DFT results

r²SCAN run on TiFe4Sn [F-43m], (110) surface, ending in TiFe2Sn over 2 Fe finished: work function = 4.08 eV
r²SCAN run on Mn-Al compound MnAl4 [Cm], (010) surface plane, top layer Al, then Al and Al finished: work function = 4.07 eV
r²SCAN run on barium zinc silicide (BaZnSi) [P6_3/mmc], (10-12) surface plane, top layer ZnSi, then 2 Ba finished: work function = 2.92 eV
r²SCAN run on ZrNi4Zn [F-43m], (110) surface, ending in 2 Ni over ZrNi2Zn finished: work function = 4.28 eV
r²SCAN run on Th-Ni-In compound ThNiIn [P-62m], (10-10) surface plane, top layer ThNiIn, then In finished: work function = 3.70 eV
r²SCAN run on TiFe [Pm-3m], (111) surface, ending in Ti over Fe finished: work function = 3.26 eV
r²SCAN run on Ta3W [Immm], (011) surface, ending in Ta over W finished: work function = 3.72 eV
r²SCAN run on θ-Al45Cr7 (001) surface, top layer 3 Al, then Cr finished: work function = 4.52 eV